First-principles data

LDA predicts that monoclinic MgCd2Zn5O8 [#6] (remark: doubtful: it includes the strain energy of another functional's geometry) has an enthalpy of mixing ΔH_mix from the Pm end members Mg3Zn5O8 and Cd3Zn5O8 of -6.609 meV/atom.